Computed values

Sm₃CuSnS₇ (space group P6₃) | r2SCAN, for one domain at 0 K | magnitude of the longitudinal piezoelectric coefficient d33 along c: 41.1 pC/N
K₂Pb₂O₃ (space group I2₁3) | r2SCAN, for one domain at 0 K | magnitude of the longitudinal piezoelectric coefficient d33 along c: 0.0 pC/N